Computed values

Q: What does HSE12 give for a lithium dopant on a magnesium site (8-fold site) in Mg5Au3 (P6_3/mcm) (1-in-20 replacement) (remark: doubtful)?
A: The mean density of states in a window of roughly ±0.4 eV centred on EF is 0.254 states/eV per atom.